PbNbS2 in P3m1 by r²SCAN → cell volume per atom 22 Å3/atom